As2BRb3 [C2/c] by B3PW91 → theoretical smallest direct gap 2.897 eV
CaCoFeP2 [I-4m2] by PBEsol+U+SOC → density of states N(E) averaged over approximately E_F ± 0.2 eV 0.523 states/eV per atom
AlHgKS4Zn [C2] by r2SCAN+D3(BJ)+SOC → reciprocal of the direction-averaged inverse hole effective mass 1.495 m₀
AuCu4Sn3 [Pmm2] by DFT (LDA) → theoretical energy gap 0.00 eV
Sc2SnTe4 [R-3m] by rVV10 → m_e* 1.26 m₀
CGePb2 [P3m1] by DFT-HSE06 → density of states N(E) averaged over approximately E_F ± 0.4 eV 0.190 states/eV per atom
Br4CoLi [I-4] by PET-OMat-S (machine-learned potential) → θ_D from elastic constants 90.08 K
Cd3STe2 [P-3m1] by PET-OMAD-S (machine-learned potential) → formation enthalpy -0.32 eV atom⁻¹
CGaTa2 MAX phase, +2.4% strain applied along the [1-100] axis by HSEsol (remark: without LO-TO splitting) → highest-frequency Γ mode without LO–TO splitting 711 1/cm
LiRhS2 [P-3m1] by DD-r2SCANH → theoretical smallest direct gap 1.833 eV
In7As2Sb5 [R3m], -1.5% uniaxial strain along [11-20] by PET-MAD-S 1.6 (machine-learned potential) → lowest optical phonon frequency at Γ (imaginary shown as negative) 20.98 1/cm
ordered Mg0.4Cd0.4Hg0.2Se [Imm2] by DFT-HSE06 → theoretical energy gap 1.86 eV
Mg2Cd4TeSSe4 [C2/m] by DFT-PBEsol (remark: doubtful: differences from other cells or methods may come from unequal k-meshes, smearings or other settings) → highest Gamma-point phonon wavenumber of the calculated cell 240.9 1/cm
BCLa4Pd2Zn2 [I4/mmm] by DFT-PBEsol → formation enthalpy -0.25 eV atom⁻¹
HfV4W [F-43m] by DFT-PBEsol (remark: without LO-TO splitting) → highest-frequency Γ mode without LO–TO splitting 363 1/cm
MgSiS3 [R-3] by r2SCAN+D3(BJ) → lowest optical phonon frequency at Γ (imaginary shown as negative) 162.4 1/cm
At3CaK [P63/mmc] by DFT-PBEsol → formation enthalpy -1.45 eV atom⁻¹
ditantalum silicide [P-3m1] by HISS → density of states N(E) averaged over approximately E_F ± 0.2 eV 0.228 states/eV per atom, average Fermi velocity 4.808 10⁵ m/s
BeZn2CdSeTe3 [Pm] by DFT-r2SCAN → static k value 10.1
ordered HgBr0.75Cl0.75I0.5 [Fmm2] by r2SCAN+D3(BJ) → m_e* 0.26 m₀
BaCuNiSi [P63mc] by DFT-PBEsol → theoretical energy gap 0.00 eV
Al5RhRu4 [P4/mmm] by r2SCAN-L → cell volume per atom 13.4 Å^3/atom
MgPtScZn [F-43m] by DFT (LDA) → lowest optical phonon frequency at Γ (imaginary shown as negative) 94.34 1/cm
AsB2P [Pmc21], +1.2% (001) biaxial strain by DFT-HSE06 → cell parameter a 3.307 angstrom, unit-cell edge length b 5.732 angstrom, cell parameter along the c axis 5.409 angstrom, volumetric mass density 4.131 g/cc, average nearest-neighbor distance 1.998 angstrom, d_min(As–first shell) 2.061 angstrom